DFT results

[DFT-PBE] ordered W0.5Mo0.5Si2(010) in Cmmm, slab thickness = 11.8 Å: electronic DOS in a window of about ±0.2 eV centered on the Fermi energy = 0.420 states/eV per atom
[DFT-r2SCAN] ThFe2CSi in Cmcm: electronic DOS in a window of about ±0.2 eV centered on the Fermi energy = 0.566 states/eV per atom
[DFT-PBE] BiTaS4 in Cm, sheet, 4 layers (remark: doubtful): electronic DOS in a window of about ±0.2 eV centered on the Fermi energy = 0.282 states/eV per atom
[DFT-PBEsol] WCo(11-20) in P-6m2, slab thickness = 5.4 Å: electronic DOS in a window of about ±0.2 eV centered on the Fermi energy = 1.115 states/eV per atom, DOS spin polarization near EF = -9.20 %, maximum local spin moment = 0.736 Bohr magnetons
[DFT (LDA)] ZrMoS4 in Pmmn, sheet, 2 layers: electronic DOS in a window of about ±0.2 eV centered on the Fermi energy = 0.612 states/eV per atom
[revPBE] heazlewoodite (Ni3S2), (0001) face, slab thickness = 9.3 Å: electronic DOS in a window of about ±0.2 eV centered on the Fermi energy = 1.014 states/eV per atom
[DFT-PBE] RhSi in P21/c (remark: doubtful): electronic DOS in a window of about ±0.2 eV centered on the Fermi energy = 0.094 states/eV per atom
[DFT-PBE] VWC(100) in Pmn21, slab thickness = 7.4 Å: electronic DOS in a window of about ±0.2 eV centered on the Fermi energy = 0.782 states/eV per atom
[DFT-PBE] MoGe2, (001) film, ~8 Å thick: electronic DOS in a window of about ±0.2 eV centered on the Fermi energy = 0.692 states/eV per atom
[DFT (LDA)] Ni2Au in C2/m: electronic DOS in a window of about ±0.2 eV centered on the Fermi energy = 1.620 states/eV per atom, DOS spin polarization near EF = -74.77 %, maximum local spin moment = 0.638 Bohr magnetons
[DFT-PBEsol] ScVAl2(110) in Pmmm, slab thickness = 4.6 Å: electronic DOS in a window of about ±0.2 eV centered on the Fermi energy = 0.910 states/eV per atom
[DFT-PBE] Ru3Ni(110) in Cmc21, slab thickness = 9.0 Å: electronic DOS in a window of about ±0.2 eV centered on the Fermi energy = 1.480 states/eV per atom
[DFT (LDA)] Pt3SSe2Te3 in P3m1, sheet, 1 layer (remark: doubtful): electronic DOS in a window of about ±0.2 eV centered on the Fermi energy = 0.271 states/eV per atom
[DFT-PBE] Ni2Si(100) in Pnma, slab thickness = 9.8 Å: electronic DOS in a window of about ±0.2 eV centered on the Fermi energy = 0.487 states/eV per atom
[DFT-PBE] LaMn2Si2(101) in I4/mmm, slab thickness = 3.7 Å: electronic DOS in a window of about ±0.2 eV centered on the Fermi energy = 0.836 states/eV per atom, DOS spin polarization near EF = 2.02 %, maximum local spin moment = 3.023 Bohr magnetons
[DFT-PBE] CoPd(11-20) in R-3m, slab thickness = 6.7 Å: electronic DOS in a window of about ±0.2 eV centered on the Fermi energy = 1.294 states/eV per atom, DOS spin polarization near EF = -72.51 %, maximum local spin moment = 2.011 Bohr magnetons
[DFT (LDA)] MnP in Pnma: electronic DOS in a window of about ±0.2 eV centered on the Fermi energy = 1.046 states/eV per atom
[rev-vdW-DF2] Hf2Ti2CN(010) in Cmmm, slab thickness = 15.3 Å: electronic DOS in a window of about ±0.2 eV centered on the Fermi energy = 0.704 states/eV per atom
[DFT-r2SCAN] η2-AlCu in C2/m, (010) surface, 4.0 Å film: electronic DOS in a window of about ±0.2 eV centered on the Fermi energy = 0.417 states/eV per atom
[WC] Pd5Ni in P-3m1: electronic DOS in a window of about ±0.2 eV centered on the Fermi energy = 1.736 states/eV per atom, DOS spin polarization near EF = -44.77 %, maximum local spin moment = 0.949 Bohr magnetons
[WC] MnCo(11-20) in P-6m2, slab thickness = 6.1 Å (remark: doubtful): electronic DOS in a window of about ±0.2 eV centered on the Fermi energy = 1.464 states/eV per atom, DOS spin polarization near EF = -11.89 %, maximum local spin moment = 3.355 Bohr magnetons
[DFT-PBEsol] Ca3Hg2 in P4/mbm: electronic DOS in a window of about ±0.2 eV centered on the Fermi energy = 0.793 states/eV per atom
[PW91] MgAg3(100) in I4/mmm, slab thickness = 8.1 Å: electronic DOS in a window of about ±0.2 eV centered on the Fermi energy = 0.322 states/eV per atom
[DFT (LDA)] MgCuAs in P4/nmm: electronic DOS in a window of about ±0.2 eV centered on the Fermi energy = 0.076 states/eV per atom